r2SCAN+rVV10 predicts that the reaction SiMe3(NMe2) → SiC4H12N* + CH3* (SiMe3(NMe2) = (dimethylamino)trimethylsilane) on bare WC(0001), ending in W (cell footprint 0.88 nm²) has a dTS(Si–C) of the bond cleaved in the reaction of 2.14 angstrom and a lower bound on ν_imag of the transition state of 167 cm-1.
r2SCAN+rVV10 predicts that the reaction Si-H* + Hf(MeCp)2Me2 → Si-Me* + HfH(MeCp)2Me (Hf(MeCp)2Me2 = dimethylbis(methylcyclopentadienyl)hafnium) on silicon (100) surface, 2×1 dimer reconstruction, with one hydrogen atom on each dimer atom (cell footprint 1.18 nm²) has a dTS(Si–C) of the bond formed in the reaction of 2.35 angstrom, a dTS(Hf–H) of the bond formed in the reaction of 1.96 angstrom, a dTS(Si–H) of the bond cleaved in the reaction of 1.58 angstrom and a lower bound on ν_imag of the transition state of 158 cm-1.
r2SCAN+rVV10 predicts that the reaction SiF4(g) → SiF3* + F* (dissociative adsorption; SiF3 goes to the C atom and F to the Si atom) at an atom of a step's edge and a top atom bonded to it (bare C and bare Si) on otherwise H-passivated 4H-SiC(0001) surface with bilayer-high steps (cell cross-section 2.62 nm² parallel to the surface) has a d(Si–C) at the TS (bond formed) of 2.87 angstrom, a d(F–Si) at the TS (bond formed) of 2.10 angstrom, a d(Si–F) at the TS (bond cleaved) of 1.64 angstrom and a lower bound on the magnitude of the imaginary frequency at the transition state of 102 cm-1.